Simulation summary

[DFT (r2SCAN)] Ca1 Mg3 [Fm-3m]: shortest Ca–Mg bond length = 3.23 Å, NN Mg–Mg separation = 3.23 Å
[r2SCAN+U] O12 Sr3 Ti5 [C2/c]: m*_DOS (electrons) = 5.7 m₀, Nc at 300 K = 3.4e+20 cm⁻³, CB1–CB2 separation within the CBM spin channel = 0.00 eV, hole effective mass = 33 m₀, density of states effective mass of holes = 11 m₀, effective density of states in the valence band at 300 K = 9e+20 cm⁻³
[r2SCAN+rVV10 shifted to the HSE06 gap] Cl6 K1 Y1 Zn1 [P-31c]: direct absorption onset at α = 1 μm⁻¹ = 6.02 eV, calculated E_onset − Eg = 0.03 eV, direct absorption onset at α = 10 μm⁻¹ = 6.34 eV, direct optical absorption coefficient α at λ = 589 nm = 0.00 per μm, photovoltaic efficiency limit of a 0.5 μm film from direct optical transitions = 0.0 %
[DFT (r2SCAN)] C3 Mo2 Sc4 Sn3 [C2/c]: average net Bader charge per Sc atom = 1.58 e, average net Bader charge per Mo atom = 0.84 e, average net Bader charge per Sn atom = -0.81 e, average net Bader charge per C atom = -1.86 e
[r2SCAN+rVV10 shifted to the HSE06 gap] C6H4CoN4O2 [P212121]: refractive index along the a axis at 589 nm = 1.73, nb(589 nm) = 1.66, refractive index n in the crystallographic c direction at λ = 589 nm = 2.06
[r2SCAN+SOC] As1 Br1 Ca2 [C2/c]: VB spin splitting = 0.00 meV, VB spin-splitting coefficient α = 0.00 eV Å, spin splitting of the conduction band = 0.00 meV, CB spin-splitting coefficient α = 0.00 eV Å
[DFT (r2SCAN)] Au1 C1 Rh1 Y2 [P4/mmm]: electronic density of states N(EF) with SO coupling = 0.27 per eV per atom
[DFT (r2SCAN)] P2 Ru3 Sc3 Si1 [P-62m]: K0 = 182 GPa
[DFT (r2SCAN)] Rb2B12H12 (rubidium closo-dodecaborate) [Fm-3]: band-gap shift per unit pressure = 147 meV/GPa, calculated band-gap deformation potential dE_g/d ln V = -1.77 eV, calculated volume deformation potential of the minimum direct band gap = -2.38 eV, modulus of hydrostatic compression = 12.1 GPa
[DFT (r2SCAN)] Mg1 Mn1 Zr2 [P4/mmm]: bare intraband plasma frequency ħω_p = 4.32 eV, minimum Drude plasma frequency over polarization directions = 3.57 eV, energy of the lowest-lying plasmon = 14.50 eV, −ε1/ε2 at 633 nm = 0.11, opaque-surface solar absorptance α_sol = 41 %, T_lum (film thickness 10 nm) = 21 %
[r2SCAN shifted to the HSE06 gap] ErScS3 [Pnma]: refractive index along the a axis at 589 nm = 2.84, nb(589 nm) = 2.75, refractive index n in the crystallographic c direction at λ = 589 nm = 2.76
[r2SCAN+SOC] (C10H10N2I)(PF6) [C2/m]: VB spin splitting = 0.00 meV, VB spin-splitting coefficient α = 0.00 eV Å, spin splitting of the conduction band = 0.00 meV, CB spin-splitting coefficient α = 0.00 eV Å